First-principles data

| Crystal | Space group | Functional | Absorption of a small sphere in water (400 to 700 nm) [μm²/μm³] | Absorption of a small sphere in water (700 to 1350 nm) [μm²/μm³] |
|---|---|---|---|---|
| Y₂ScRh₃ | Cmmm | r2SCAN | 23 | 6.3 |
| SrPdGa₆ | P4/mmm | r2SCAN | 14 | 5.2 |
| Pt₆Cu₅Ga | Immm | r2SCAN | 17 | 4.9 |
| BaZn₂Ga₂ | I4/mmm | r2SCAN | 15 | 8.1 |